With r2SCAN+D3(BJ), we obtain for KLiTa2O6 (Fm-3m) (remark: doubtful: the cell and its end members may not have kept one structure) an energy of mixing from KTaO3 and LiTaO3 in the Pm-3m structure of 3.847 meV/atom.